DFT results

K4Ta2O7 [C2/m] was studied in r2SCAN, where its me* along b equals 0.55 m₀, its electron mass 22° off the [101] direction equals 0.58 m₀ and its conduction-band effective mass along the [10−1] axis equals 0.65 m₀. C15H11ClO2 [P-1] was studied in r2SCAN+rVV10, where its formation energy per atom equals -0.12 eV atom⁻¹.